Simulation summary

With r2SCAN+rVV10, we obtain for orthorhombic As1 Fr1 Rb2 in Cmcm a CIE 1976 lightness of 57, an a* of 6, a yellowness (b*) of 0.00 and a CIELAB chroma C* of 6. With r²SCAN, we obtain for Y2Pt2Au in P4/mbm a CIE 1976 lightness of 74, an a* of 1, a yellowness (b*) of -1 and a CIELAB chroma C* of 2. Calculations on orthorhombic B3 Cu1 Ir4 in Pmmm with r²SCAN yield a CIE 1976 lightness of 73, an a* of 2, a yellowness (b*) of -1 and a CIELAB chroma C* of 3. With r²SCAN, we obtain for hexagonal Ag1 Al3 Zn3 in P63/m a CIE 1976 lightness of 95, an a* of 0.00, a yellowness (b*) of 0.00 and a CIELAB chroma C* of 0.00.